Computed values

- the gas-phase dissociative electron attachment e⁻ + CF3CH2 → CF3CH + H⁻, parent molecule: 2,2,2-trifluoroethyl radical: PBE0-D3(BJ)//ωB97X-D3(BJ) (remark: not checked against measurements) thermochemical threshold energy at 0 K 4.11 eV
- the gas-phase dissociative electron attachment e⁻ + RuH2F → RuH2⁻ + F: PBE0-D3(BJ)//ωB97X-D3(BJ) (remark: not checked against measurements; a species has a lower, rearranged form) thermochemical threshold energy at 0 K 3.19 eV